Simulation summary

* Ta3NbAsBi3 (space group Cm): optB88-vdW DOS near EF (about ±0.2 eV) 0.349 states/eV per atom